Calculated properties

According to r2SCAN, CsCaSbCl6 (P312) has an absorption edge at α = 10 μm⁻¹ of 3.922 eV, a R(589 nm) of 9.164 %, a RI at 589 nm of 1.868, an imaginary refractive index (589 nm) of 0.000, a RI at 193 nm of 1.826 and an imaginary refractive index (193 nm) of 1.975.